With PBEsol+DMFT, we obtain for a calcium-for-barium substitution in BaYMnS₄ (P2₁/m) (1 out of 4) a long-time d-shell moment in the paramagnet (maximum over sites) of 3.665 Bohr magnetons and a largest instantaneous d-shell moment m_inst of 3.819 Bohr magnetons.
With r2SCAN, we obtain for a neutral carbon vacancy defect (site 3 of 4) in Ti₅V₃C₄ (Cm) (36-atom supercell, referenced to the pure elements) an energy of formation of 2.80 eV.
With SevenNet-0+D3(BJ) (machine-learned potential), we obtain for double perovskite MgNd₂TiO₆ a V/N of 11.9 Å3/atom.
Calculations on an antimony-for-phosphorus substitution (site 3 of 3) in Al₄NP₃ (R3m) (1 out of 12) with LDA (remark: doubtful: it includes the strain energy of another functional's geometry) yield an energy of substitution of 2.03 eV.
With HSE06, we obtain for a neutral oxygen vacancy defect (site 3 of 4) in V₃SnO₈ (P2) (24-atom simulation cell) an average DOS within approximately ±0.4 eV of the Fermi level of 0.006 states/eV per atom, a M_tot per cell of 8 Bohr magnetons and a largest single-site spin moment (m_max) of 1.578 Bohr magnetons.
With M05-2X, we obtain for an iron-for-tin substitution in ordered SnSi₁.₅Ge₁.₅C (C2) (1 out of 6) (remark: doubtful) a theoretical largest energy gap near the Fermi level of 1.730 eV and a theoretical HOMO-LUMO energy gap ΔEHL of 1.730 eV.
With HSEsol+SOC, we obtain for a sheet of InGa2Te3 (Cm) (2 layers) a theoretical min. direct gap of 1.800 eV.
With PBEsol, we obtain for a film, in (110) orientation, of Cu₄Al (film thickness ~12 Å, {210}-oriented with respect to the parent cubic axes, Pt in place of the outermost Cu) an average DOS within approximately ±0.2 eV of the Fermi level of 0.334 states/eV per atom.
Calculations on MnVCrWO₈ (Cmm2) with HSE06 yield a magnetization M of 0.67 μ_B/atom.
Calculations on Hf2SSe3 (P2/m) with r2SCAN+D3(BJ) yield a formation energy from the elements of -1.64 eV atom⁻¹.
With HSE06, we obtain for W₃Se₂Te₄ (P3m1) a theoretical largest energy gap near the Fermi level of 0.602 eV and a theoretical HOMO-LUMO energy gap ΔEHL of 0.602 eV.
Calculations on a nitrogen-for-oxygen substitution (next to 1 Pt and 2 Sn) in SnPtO₄ (I4₁md) (1 out of 16) with HSE06 yield a unit cell dimension a of 6.571 Å, a length of lattice vector c of 6.358 Å, an average distance from the dopant site to its 3 nearest neighbors of 2.039 Å and an atomic volume change ΔΩ/Ω0 of 0.763 %.
Calculations on neutral selenium on the silicon site in Y₈Si₃Te₃Se (R-3m) (30-atom simulation cell) with r2SCAN yield an average outward movement of the atoms coordinating the defect site of 0.065 Å and a largest displacement of a host atom of 0.074 Å.
With rVV10, we obtain for a neutral Te vacancy (site 3 of 4) in Hf3Zr2S6Te4 (P1) (30-atom cell, from the pure elements) (remark: doubtful: it relaxed to a cell whose proportions differ from the given one's by over 8%) an energy of formation of 2.51 eV.
With PBEsol, we obtain for neutral aluminum on the titanium site in TiNbCo₄Al₂ (P-4m2) (32-atom supercell, referenced to the pure elements) an energy of formation of -0.17 eV.
With r2SCAN, we obtain for neutral selenium on the cadmium site (site 5 of 6) in ordered CdSe₀.₈₇₅Te₀.₁₂₅ (Pm) (32-atom simulation cell) a theoretical largest energy gap near the Fermi level of 0.991 eV and a theoretical HOMO-LUMO energy gap ΔEHL of 0.991 eV.